Computed values

A neutral S vacancy in a sheet of TiSSe (36-atom cell) was studied in DFT-r2SCAN, where its maximum spin magnetic moment on a single atom equals 0.178 Bohr magnetons.
MgCoO₂ (space group Pc, monoclinic) was studied in rev-vdW-DF2+U, where its maximum spin magnetic moment on a single atom equals 2.696 Bohr magnetons.
Within DFT-PBEsol, a silver substitutional on calcium (Ag_{Ca}) in Na₂CaOF₂ (space group P4/mmm, tetragonal) (+1% biaxial strain in the (001) plane (indexed on the ordered cell), 1 in 4) is found to have a maximum spin magnetic moment on a single atom of 0.434 Bohr magnetons.
Ca₆MnN₅ (space group P6₃/mcm, hexagonal) was studied in DFT-PBEsol, where its maximum spin magnetic moment on a single atom equals 1.718 Bohr magnetons.
Within DFT-PBEsol, a mercury substitutional on lithium (Hg_{Li}) (site 1 of 2) in Li₂H₂SeO₅ (space group P2₁, monoclinic) (12.5% Hg substitution) (remark: doubtful) is found to have a maximum spin magnetic moment on a single atom of 0.197 Bohr magnetons.
Within LDA+U, a sheet of MnC2O6 (space group P21/c) (2 layers) is found to have a maximum spin magnetic moment on a single atom of 3.236 Bohr magnetons.
Within DFT-PBE, the (001) surface of VF2 (space group P42/mnm) (6.6 Å film) is found to have a maximum spin magnetic moment on a single atom of 2.745 Bohr magnetons.
Within DFT-PBE, a (1 1 0)-oriented surface of VPtSi (space group F4̄3m, cubic) (4.1-Å-thick slab) is found to have a maximum spin magnetic moment on a single atom of 1.077 Bohr magnetons.
Within DFT-r2SCAN, neutral antisite aluminum on the phosphorus sublattice (Al_{P}) (next to 1 Al and 3 In) in InAl₂P₃ (space group P3m1, trigonal) (calculated in a cell of 24 atoms) is found to have a maximum spin magnetic moment on a single atom of 0.001 Bohr magnetons.
The neutral hafnium vacancy (Vac_{Hf}) (site 2 of 2) in Hf₂TiVO₈ (space group Pm, monoclinic) (calculated in a cell of 24 atoms) was studied in DFT-PBE, where its maximum spin magnetic moment on a single atom equals 0.407 Bohr magnetons.
Within DFT-PBEsol, N substituting for O (next to 3 Mg and 3 Zn) in Mg2ZnO3 (space group P-3m1) (under +3% of biaxial strain in the (0001) plane ({111} on the underlying cubic axes), 1 in 12) (remark: doubtful) is found to have a maximum spin magnetic moment on a single atom of 0.433 Bohr magnetons.
Within PW91, a (112̄0)-oriented surface of CdMnSe₂ (space group R3m, rhombohedral) (8.6-Å-thick slab) is found to have a maximum spin magnetic moment on a single atom of 4.227 Bohr magnetons.
B substituting for Ge (site 2 of 2) in SnGe2SiO8 (space group Imm2) (25% B) was studied in SCAN, where its maximum spin magnetic moment on a single atom equals 0.637 Bohr magnetons.
Within PBE0@PBE, Na₂ReI₆ (space group R3̄, rhombohedral) is found to have a maximum spin magnetic moment on a single atom of 2.196 Bohr magnetons.
Within DFT-r2SCAN, Mg3FeF8 (space group Cmmm) is found to have a maximum spin magnetic moment on a single atom of 3.616 Bohr magnetons.
A sheet of tetragonal FeTe (space group P4/nmm) (1 layer) was studied in PBE+D3(BJ), where its maximum spin magnetic moment on a single atom equals 1.933 Bohr magnetons.
A two-dimensional crystal of NiClI (space group R3m, rhombohedral) (1-layer slab) was studied in DFT (LDA), where its maximum spin magnetic moment on a single atom equals 1.189 Bohr magnetons.
A (0 0 1)-oriented surface of NaCl-type gadolinium mononitride (19.7-Å-thick slab) was studied in DFT-PBE, where its maximum spin magnetic moment on a single atom equals 6.943 Bohr magnetons.
Within DFT (LDA), CdMnCl4 (space group P2/m) is found to have a maximum spin magnetic moment on a single atom of 4.300 Bohr magnetons.
Within DFT-PBEsol, the (010) surface of FeNbO4 (space group Cmmm) (13.4 Å film) (remark: not the ground state) is found to have a maximum spin magnetic moment on a single atom of 3.927 Bohr magnetons.
A two-dimensional crystal of MgMnZn₂Cl₈ was studied in DFT-PBEsol, where its maximum spin magnetic moment on a single atom equals 4.376 Bohr magnetons.
Within DFT-PBEsol, TiTa₂NbO₈ (space group Imm2, orthorhombic) (remark: doubtful) is found to have a maximum spin magnetic moment on a single atom of 0.220 Bohr magnetons.
NaCrO2 (space group C2/m) was studied in DFT (LDA), where its maximum spin magnetic moment on a single atom equals 2.889 Bohr magnetons.
Within DFT-PBEsol, the neutral oxygen vacancy (V_{O}) (site 2 of 3) in Ba₂ZrTiO₆ (space group Fm3̄m, cubic) (calculated in a cell of 30 atoms) is found to have a maximum spin magnetic moment on a single atom of 0.012 Bohr magnetons.
The neutral indium vacancy (V_{In}) (site 1 of 3) in InAlN₂ (space group P3m1, trigonal) (calculated in a cell of 36 atoms) was studied in DFT-r2SCAN (remark: doubtful), where its maximum spin magnetic moment on a single atom equals 0.538 Bohr magnetons.
Experimentally, MnGa2O4 (Fd-3m) has an ordered moment of 3.6 μB (spinel, for Mn, Mn2+ on tetrahedral A sites, neutron diffraction). manganese gallate (space group Fd3̄m, cubic) was studied in DFT (LDA), where its maximum spin magnetic moment on a single atom equals 4.707 Bohr magnetons.
Within DFT-PBEsol, CeNi₂As₂ (space group I4/mmm, tetragonal) is found to have a maximum spin magnetic moment on a single atom of 0.193 Bohr magnetons.
Neutral antisite iron on the magnesium sublattice (Fe_{Mg}) in SrMg₂FeH₈ (space group P3̄m1, trigonal) (calculated in a cell of 36 atoms) was studied in DFT-PBE (remark: doubtful), where its maximum spin magnetic moment on a single atom equals 3.212 Bohr magnetons.
hexagonal GdH₃O₃ was studied in DFT-PBE, where its maximum spin magnetic moment on a single atom equals 6.792 Bohr magnetons.
Within DFT-PBE, a neutral oxygen interstitial (Oᵢ) in Zr₃PtS₈ (space group R3̄m, rhombohedral) (calculated in a cell of 24 atoms) (remark: doubtful) is found to have a maximum spin magnetic moment on a single atom of 1.265 Bohr magnetons.
Within r2SCAN+D4, a sulfur substitutional on iodine (S_{I}) (site 1 of 2) in 4H-cadmium(II) iodide (1-in-16 replacement) is found to have a maximum spin magnetic moment on a single atom of 0.394 Bohr magnetons.
A (112̄0)-oriented surface of Cs₂TiPCl (space group P6̄m2, hexagonal) (4.3-Å-thick slab) was studied in DFT-r2SCAN, where its maximum spin magnetic moment on a single atom equals 1.409 Bohr magnetons.